Calculated properties

HSE06 + SOC predicts that p-type transport in tetragonal CuMg2AlSe4 in I-42m has a peak thermoelectric power factor per relaxation time at 300 K for a thermopower magnitude of 100 μV/K or more of 11 ×10¹⁰ W/(m K² s).

HSE06 + SOC gives holes in BaF4 in P21/m a (PF/τ)_max (300 K) of 97 ×10¹⁰ W/(m K² s), a (PF/τ)_max (600 K) of 150 ×10¹⁰ W/(m K² s) and a (PF/τ)_max (900 K) of 170 ×10¹⁰ W/(m K² s).

HSE06 + SOC gives p-type transport in double perovskite Sr2CaMoO6 (remark: The holes are so heavy that they may hop rather than move in bands, which the calculation assumes) a (PF/τ)_max (300 K) of 13 ×10¹⁰ W/(m K² s), a (PF/τ)_max (600 K) of 14 ×10¹⁰ W/(m K² s) and a (PF/τ)_max (900 K) of 16 ×10¹⁰ W/(m K² s).

HSE06 + SOC gives p-type transport in monoclinic Sr3La4O9 in Cc a (PF/τ)_max (600 K) of 12 ×10¹⁰ W/(m K² s) and a (PF/τ)_max (900 K) of 14 ×10¹⁰ W/(m K² s).

r2SCAN + SOC predicts that conduction electrons in monoclinic Zn2Al2S5 in P21 has a (PF/τ)_max (300 K) of 18 ×10¹⁰ W/(m K² s), a (PF/τ)_max (600 K) of 40 ×10¹⁰ W/(m K² s) and a (PF/τ)_max (900 K) of 54 ×10¹⁰ W/(m K² s).

HSE06 + SOC gives conduction electrons in orthorhombic CsSCN in Pnma a (PF/τ)_max (300 K) of 16 ×10¹⁰ W/(m K² s), a (PF/τ)_max (600 K) of 31 ×10¹⁰ W/(m K² s) and a (PF/τ)_max (900 K) of 44 ×10¹⁰ W/(m K² s).

r2SCAN + SOC predicts that conduction electrons in rhombohedral Ba2Ti7O16 in R-3 (remark: The electrons are so heavy that they may hop rather than move in bands, which the calculation assumes) has a (PF/τ)_max (900 K) of 26 ×10¹⁰ W/(m K² s).

HSE06 + SOC gives p-type transport in triclinic RbSbS2 in P-1 a (PF/τ)_max (600 K) of 12 ×10¹⁰ W/(m K² s) and a (PF/τ)_max (900 K) of 15 ×10¹⁰ W/(m K² s).

HSE06 + SOC predicts that p-type transport in orthorhombic C4H14F5InN2 in Ibam (remark: The holes are so heavy that they may hop rather than move in bands, which the calculation assumes) has a (PF/τ)_max (300 K) of 6.4 ×10¹⁰ W/(m K² s), a (PF/τ)_max (600 K) of 8.6 ×10¹⁰ W/(m K² s) and a (PF/τ)_max (900 K) of 9.2 ×10¹⁰ W/(m K² s).

r2SCAN + SOC gives p-type transport in trigonal WMo2S6 in P3m1 (remark: The undoped crystal's own electrons and holes change the coefficient by 10 μV/K or more up to 10¹⁸ per cm³ at 900 K, and the second set's often at heavier doping and lower temperature too. Those values hang on the gap, and on giving electrons and holes the same relaxation time. r2SCAN usually makes a gap too narrow. HSE06 gives these bands a gap of 1.45 eV) a peak thermoelectric power factor per relaxation time at 300 K for a thermopower magnitude of 100 μV/K or more of 2.9 ×10¹⁰ W/(m K² s) and a peak thermoelectric power factor per relaxation time at 600 K for a thermopower magnitude of 100 μV/K or more of 9.9 ×10¹⁰ W/(m K² s).

HSE06 + SOC gives conduction electrons in trigonal Ge3TeSe2 in P3m1 a peak thermoelectric power factor per relaxation time at 600 K for a thermopower magnitude of 100 μV/K or more of 35 ×10¹⁰ W/(m K² s).

r2SCAN + SOC gives p-type transport in rhombohedral Bi2Te3 in R-3m (remark: The undoped crystal's own electrons and holes change the coefficient by 10 μV/K or more up to 10¹⁹ per cm³ at 300 K, up to 10²⁰ at 600 K and up to 10²⁰ at 900 K, and the second set's often at heavier doping and lower temperature too. Those values hang on the gap, and on giving electrons and holes the same relaxation time. r2SCAN usually makes a gap too narrow. HSE06 gives these bands a gap of 0.09 eV) a (PF/τ)_max (600 K) of 39 ×10¹⁰ W/(m K² s) and a (PF/τ)_max (900 K) of 89 ×10¹⁰ W/(m K² s).

HSE06 + SOC predicts that p-type transport in trigonal BaSr2S3 in P-3m1 has a (PF/τ)_max (600 K) of 37 ×10¹⁰ W/(m K² s) and a (PF/τ)_max (900 K) of 61 ×10¹⁰ W/(m K² s).

r2SCAN + SOC gives holes in Ba3Sn2 in P43212 (remark: The undoped crystal's own electrons and holes change the coefficient by 10 μV/K or more up to 10¹⁹ per cm³ at 600 K and up to 10²⁰ at 900 K, and the second set's often at heavier doping and lower temperature too. Those values, of which some even have their sign reversed, hang on the gap, and on giving electrons and holes the same relaxation time. r2SCAN usually makes a gap too narrow. HSE06 gives these bands a gap of 0.71 eV) a (PF/τ)_max (300 K) of 9.7 ×10¹⁰ W/(m K² s), a (PF/τ)_max (600 K) of 11 ×10¹⁰ W/(m K² s) and a (PF/τ)_max (900 K) of 12 ×10¹⁰ W/(m K² s).

HSE06 + SOC predicts that holes in Rb2PtI6 in Fm-3m has a (PF/τ)_max (300 K) of 16 ×10¹⁰ W/(m K² s), a (PF/τ)_max (600 K) of 41 ×10¹⁰ W/(m K² s) and a (PF/τ)_max (900 K) of 56 ×10¹⁰ W/(m K² s).

HSE06 + SOC gives electrons in InAl3Te4 in P63mc a peak thermoelectric power factor per relaxation time at 300 K for a thermopower magnitude of 100 μV/K or more of 14 ×10¹⁰ W/(m K² s).

r2SCAN + SOC predicts that p-type transport in rhombohedral CsSmS2 in R-3m has a peak thermoelectric power factor per relaxation time at 300 K for a thermopower magnitude of 100 μV/K or more of 9.1 ×10¹⁰ W/(m K² s).

r2SCAN + SOC gives conduction electrons in monoclinic Ge3SeS2 in P21/m (remark: The undoped crystal's own electrons and holes change the coefficient by 10 μV/K or more up to 10¹⁹ per cm³ at 900 K, and the second set's often at heavier doping and lower temperature too. Those values hang on the gap, and on giving electrons and holes the same relaxation time. r2SCAN usually makes a gap too narrow. HSE06 gives these bands a gap of 0.88 eV) a (PF/τ)_max (900 K) of 100 ×10¹⁰ W/(m K² s).

r2SCAN + SOC gives conduction electrons in orthorhombic CsSnPS4 in Pnma a (PF/τ)_max (300 K) of 16 ×10¹⁰ W/(m K² s), a (PF/τ)_max (600 K) of 25 ×10¹⁰ W/(m K² s) and a (PF/τ)_max (900 K) of 32 ×10¹⁰ W/(m K² s).

HSE06 + SOC predicts that holes in MgNiF6 in R-3 (remark: The holes are so heavy that they may hop rather than move in bands, which the calculation assumes) has a (PF/τ)_max (300 K) of 19 ×10¹⁰ W/(m K² s), a (PF/τ)_max (600 K) of 19 ×10¹⁰ W/(m K² s) and a (PF/τ)_max (900 K) of 18 ×10¹⁰ W/(m K² s).

HSE06 + SOC gives p-type transport in monoclinic BiAsSe3 in P21/m a (PF/τ)_max (300 K) of 8.8 ×10¹⁰ W/(m K² s), a (PF/τ)_max (600 K) of 23 ×10¹⁰ W/(m K² s) and a (PF/τ)_max (900 K) of 36 ×10¹⁰ W/(m K² s).

HSE06 + SOC predicts that holes in In2O3 in Pnma has a (PF/τ)_max (600 K) of 26 ×10¹⁰ W/(m K² s) and a (PF/τ)_max (900 K) of 29 ×10¹⁰ W/(m K² s).

r2SCAN + SOC predicts that p-type transport in rhombohedral Ba3La4O9 in R3 has a (PF/τ)_max (900 K) of 14 ×10¹⁰ W/(m K² s).

r2SCAN + SOC gives p-type transport in monoclinic BiTeSe3 in P21/m (remark: The undoped crystal's own electrons and holes change the coefficient by 10 μV/K or more up to 10²¹ per cm³ at 300 K, up to 10²¹ at 600 K and up to 10²¹ at 900 K, and the second set's often at heavier doping and lower temperature too. Those values, of which some even have their sign reversed, hang on the overlap, and on giving electrons and holes the same relaxation time. r2SCAN can close a real gap. HSE06 gives these bands no gap) a (PF/τ)_max (300 K) of 0.23 ×10¹⁰ W/(m K² s).